Simulation summary

- free pair of neutral neon and potassium atoms, energies in the center-of-mass system, collision at zero impact parameter, lowest state found: scalar-relativistic CCSD(T) (remark: not checked against measurements) distance of closest approach (at 1 eV) 2.032 Å, distance of closest approach (at 3 eV) 1.759 Å, distance of closest approach (at 10 eV) 1.458 Å, distance of closest approach (at 30 eV) 1.154 Å, distance of closest approach (at 100 eV) 0.813 Å, distance of closest approach (at 300 eV) 0.593 Å
- free pair of neutral technetium and lutetium atoms, energies in the center-of-mass system, collision at zero impact parameter, lowest state found: scalar-relativistic MP2 (remark: not checked against measurements; far from CCSD(T), as second order isn't enough) distance of closest approach (at 10 eV) 1.499 Å, distance of closest approach (at 30 eV) 1.344 Å
- free pair of neutral potassium and tantalum atoms, energies in the center-of-mass system, collision at zero impact parameter, lowest state found: scalar-relativistic CCSD(T) (remark: not checked against measurements) distance of closest approach (at 300 eV) 0.839 Å, distance of closest approach (at 1000 eV) 0.602 Å
- free pair of neutral bromine and rhodium atoms, energies in the center-of-mass system, collision at zero impact parameter, lowest state found: scalar-relativistic PBE0 (remark: not checked against measurements) distance of closest approach (at 1 eV) 1.793 Å, distance of closest approach (at 3 eV) 1.718 Å, distance of closest approach (at 10 eV) 1.565 Å, distance of closest approach (at 30 eV) 1.367 Å, distance of closest approach (at 100 eV) 1.120 Å, distance of closest approach (at 300 eV) 0.892 Å
- free pair of neutral scandium and osmium atoms, energies in the center-of-mass system, collision at zero impact parameter, lowest state found: scalar-relativistic MP2 (remark: not checked against measurements; lacks spin-orbit coupling, which matters here) distance of closest approach (at 100 eV) 1.046 Å
- free pair of neutral iron and rhodium atoms, energies in the center-of-mass system, collision at zero impact parameter, lowest state found: scalar-relativistic ωB97M-V (remark: not checked against measurements) distance of closest approach (at 1000 eV) 0.601 Å, distance of closest approach (at 3000 eV) 0.4239 Å
- free pair of neutral phosphorus and indium atoms, energies in the center-of-mass system, collision at zero impact parameter, lowest state found: scalar-relativistic ωB97M-V (remark: not checked against measurements) distance of closest approach (at 1000 eV) 0.556 Å, distance of closest approach (at 3000 eV) 0.3771 Å
- free pair of neutral zinc and ruthenium atoms, energies in the center-of-mass system, collision at zero impact parameter, lowest state found: scalar-relativistic r²SCAN (remark: not checked against measurements) distance of closest approach (at 1 eV) 1.928 Å, distance of closest approach (at 3 eV) 1.781 Å, distance of closest approach (at 10 eV) 1.566 Å, distance of closest approach (at 30 eV) 1.331 Å, distance of closest approach (at 100 eV) 1.063 Å, distance of closest approach (at 300 eV) 0.829 Å
- an isolated pair of neutral P and V atoms, lowest electronic state found, head-on collision, by centre-of-mass energy: scalar-relativistic LDA (remark: not checked against measurements) distance of closest approach (at 1 eV) 1.547 Å, distance of closest approach (at 3 eV) 1.490 Å, distance of closest approach (at 10 eV) 1.352 Å, distance of closest approach (at 30 eV) 1.145 Å, distance of closest approach (at 100 eV) 0.909 Å, distance of closest approach (at 300 eV) 0.684 Å
- free pair of neutral potassium and cadmium atoms, energies in the center-of-mass system, collision at zero impact parameter, lowest state found: scalar-relativistic r²SCAN (remark: not checked against measurements) distance of closest approach (at 1 eV) 2.551 Å, distance of closest approach (at 3 eV) 2.165 Å, distance of closest approach (at 10 eV) 1.737 Å, distance of closest approach (at 30 eV) 1.406 Å, distance of closest approach (at 100 eV) 1.080 Å, distance of closest approach (at 300 eV) 0.822 Å
- free pair of neutral aluminum and krypton atoms, energies in the center-of-mass system, collision at zero impact parameter, lowest state found: scalar-relativistic MP2 (remark: not checked against measurements) distance of closest approach (at 1000 eV) 0.4965 Å, distance of closest approach (at 3000 eV) 0.3239 Å
- free pair of neutral sodium and cesium atoms, energies in the center-of-mass system, collision at zero impact parameter, lowest state found: scalar-relativistic Hartree-Fock (remark: not checked against measurements) distance of closest approach (at 1 eV) 2.782 Å, distance of closest approach (at 3 eV) 2.238 Å, distance of closest approach (at 10 eV) 1.775 Å, distance of closest approach (at 30 eV) 1.400 Å, distance of closest approach (at 100 eV) 1.030 Å, distance of closest approach (at 300 eV) 0.777 Å